Simulation summary

With rev-vdW-DF2, we obtain for Ru(Me-amd)(CO) adsorbed on Ru(0001) precovered with 9.8 O per nm² (1.02 nm² cell, Me-amd: N,N'-dimethylacetamidinate) (remark: this method missed its lab check on clean surfaces) an energy of formation from Ru(s), CH$_{4}$(g), NH$_{3}$(g), H$_{2}$O(g) and H$_{2}$(g) of 6.03 eV.

With r2SCAN+rVV10//rev-vdW-DF2, we obtain for MoO$_{2}$(HCl)(NH$_{2}$)Cl on β-Mo$_{2}$N(001) with both Mo and N atoms in the terminating layer (remark: the same calculation in rev-vdW-DF2 missed its lab check; some starts fell apart, so it may be short-lived) an energy of formation from Mo(s), HCl(g), NH$_{3}$(g), H$_{2}$O(g) and H$_{2}$(g) of -6.24 eV.